Calculated properties

DFT (r2SCAN) gives In₃AlCu₂Au₂Te₈ (C2) an average distance d_avg from In to the 4 nearest atoms of 2.819 angstrom and an average distance d_avg from Al to the 4 nearest atoms of 2.671 angstrom.
HSE06+D3 gives Ga₂InAl₅Te₄Se₄ (Pm) an average distance d_avg from In to the 4 nearest atoms of 2.747 angstrom and an average distance d_avg from Al to the 4 nearest atoms of 2.569 angstrom.
DFT (r2SCAN) predicts that In₄AlGaP₃Sb₃ (Pmm2) has an average distance d_avg from In to the 4 nearest atoms of 2.692 angstrom.
DFT (r2SCAN) gives In₃PAs₂ (Pm) an average distance d_avg from In to the 4 nearest atoms of 2.615 angstrom.
hybrid DFT (HSE06) predicts that GaInSe₂Te₂ (P1) has an average distance d_avg from In to the 4 nearest atoms of 2.754 angstrom.
DFT (r2SCAN) gives Al₈GaInP₈Sb₂ (C2) an average distance d_avg from In to the 4 nearest atoms of 2.628 angstrom and an average distance d_avg from Ga to the 4 nearest atoms of 2.485 angstrom.
hybrid DFT (HSE06) gives Al₄Ga₅InP₆Sb₄ (C2) an average distance d_avg from In to the 4 nearest atoms of 2.556 angstrom and an average distance d_avg from Ga to the 4 nearest atoms of 2.491 angstrom.
DFT (r2SCAN) predicts that AlIn3O6 (Cm) has an average distance d_avg from In to the 4 nearest atoms of 2.098 angstrom and an average distance d_avg from Al to the 4 nearest atoms of 1.949 angstrom.
DFT (r2SCAN) predicts that Zr3Rh2PdAlIn2 (Amm2) has an average distance d_avg from In to the 4 nearest atoms of 2.769 angstrom.
DFT (r2SCAN) predicts that GaIn₃Cu₂Te₈ (F222) has an average distance d_avg from In to the 4 nearest atoms of 2.797 angstrom.
r2SCAN+D3(BJ) predicts that In₇AlSe₈ (Cm) has an average distance d_avg from In to the 4 nearest atoms of 2.674 angstrom and an average distance d_avg from Al to the 4 nearest atoms of 2.518 angstrom.
DFT (PBEsol) gives In₃TlCu₄Te₈ (C2) an average distance d_avg from In to the 4 nearest atoms of 2.821 angstrom and an average distance d_avg from Tl to the 4 nearest atoms of 2.882 angstrom.
DFT (PBEsol) gives Ga₃InFe₂Se₈ (C2) an average distance d_avg from In to the 4 nearest atoms of 2.595 angstrom and an average distance d_avg from Ga to the 4 nearest atoms of 2.441 angstrom.
hybrid DFT (HSE06) gives GaIn₄AlP₄As₂ (Cm) an average distance d_avg from In to the 4 nearest atoms of 2.558 angstrom and an average distance d_avg from Al to the 4 nearest atoms of 2.456 angstrom.
DFT (r2SCAN) predicts that In4GaBAs6 (Pm) has an average distance d_avg from In to the 4 nearest atoms of 2.619 angstrom and an average distance d_avg from Ga to the 4 nearest atoms of 2.484 angstrom.
HSE06+D3 gives AlIn₂Te₃ (C2/m) an average distance d_avg from In to the 4 nearest atoms of 2.821 angstrom.
DFT (r2SCAN) predicts that InAl₄As₂Sb₃ (Cm) has an average distance d_avg from In to the 4 nearest atoms of 2.700 angstrom and an average distance d_avg from Al to the 4 nearest atoms of 2.608 angstrom.
rev-vdW-DF2 gives AlIn5Ga2Te2Se6 (Pm) an average distance d_avg from In to the 4 nearest atoms of 2.737 angstrom and an average distance d_avg from Al to the 4 nearest atoms of 2.501 angstrom.
DFT (PBEsol) predicts that GaIn₃TeSeS₂ (Pm) has an average distance d_avg from In to the 4 nearest atoms of 2.662 angstrom.